DFT results

(112) SnPbPt₂Ti₂ surface [P4̄m2] / r2SCAN+rVV10 / surface energy σ: 1.91 J/m2
NaNd₃CuHfS₄O₂₈Te₄ [P1] / r2SCAN+U / bulk modulus K: 48 GPa
Al₂ReW₈Si₆ [I4mm] / r2SCAN meta-GGA / modulus of rigidity: 176 GPa / modulus of elasticity: 428 GPa
orthorhombic YLaO₃ [Pnma] / DFT (PBEsol) / magnetization M: 0.00 μB per atom
Zr2O(AsO4)2 [Cmce], start: r²SCAN, carriers: electrons / G0W0@r2SCAN / smallest principal electron effective mass (G₀W₀): 1.15 m₀ / largest principal electron effective mass (G₀W₀): 30.09 m₀ / assured electron density-of-states effective mass (G0W0): 2.21 m₀ / G0W0 Fermi surface complexity factor for electrons: 5.3 / assured G₀W₀ conduction-band complexity factor: 1.8
Fe₈TaHf₃ [P3m1] / r2SCAN meta-GGA / magnetization M: 1.27 μB per atom
NbSb₃O₈ [P1̄] / r2SCAN meta-GGA / mean atomic volume: 13.4 Å³/atom
Ta₂YLa₂LiO₈F₄ [P1̄] / r2SCAN meta-GGA / computed electronic band gap: 4.85 eV
(001) TaTi₂C₃ surface [P4/nmm], slab: large / r2SCAN meta-GGA / H adsorption energy (r2SCAN): 0.42 eV
Sr2LaAlO5 [Fmmm] / r2SCAN+U ΔSCF, scaled to measurement / estimated lowest 4f→5d absorption energy of Ce³⁺: 2.70 eV
ZnSrBaTeO₆ [R3̄] / HSE06 hybrid DFT / computed electronic band gap: 4.25 eV
Hf₁₂Mg₄N₁₆H [Cm], spin-restricted / r2SCAN meta-GGA / E_f: -1.69 eV/atom
(101̄) CdRa₂O₃ surface [C2/c] / HSE06, as a correction to r2SCAN+rVV10 (remark: about 0.6 eV less on a face of like energy) / IP_HSE06: 4.11 eV / electron affinity χ of the lowest-energy surface calculated with HSE06: 1.14 eV
MgPt3Cu2 [Cmmm], neutral Mg vacancy, Mg-rich / r2SCAN meta-GGA / formation energy E_f: 3.23 eV
PtPd₂B [Pnma] / r2SCAN meta-GGA (remark: −1.63 eV and −1.30 eV on other faces) / S adsorption energy (r2SCAN): -1.67 eV
Ti14W4B4C17 [R-3m] / r2SCAN meta-GGA / DOS(E_F): 0.12 per eV per atom